HSE06-D3(BJ)//r²SCAN+rVV10 predicts that dichlorobis(cyclopentadienyl)hafnium adsorbed on a full inhibitor layer of bis(dimethylamino)dimethylsilane (bound by SiMe2(NMe2)2 + H* → SiC4H12N* + C2H7N; 2.1 per nm²) on amorphous SiO2 with 4.1 OH per 100 Å² of surface (1.45 nm² cell) (remark: not checked against measurements; one patch of a glass that a learned potential made; the slab has a lower form) has a molecular ΔE_ads (negative for binding) of -0.96 eV.